Computed values

With r2SCAN meta-GGA, we obtain for ordered Ta0.3Nb0.7 (C2/m, #12) a mean Bader atomic volume of tantalum of 19.1 Å3 and a mean Bader atomic volume of niobium of 17.6 Å3. Calculations on CaRhAl (Pnma, #62) with r2SCAN meta-GGA yield a free-carrier plasma frequency of 4.31 eV, a root mean square (RMS) electron velocity on the Fermi surface of 5.34 ×10⁵ m/s, a ρλ of 15.4 ×10⁻¹⁶ Ω m², a smallest principal plasma frequency of 4.07 eV, a largest principal plasma frequency of 4.62 eV and a ρ × λ (best axis) of 13.0 ×10⁻¹⁶ Ω m².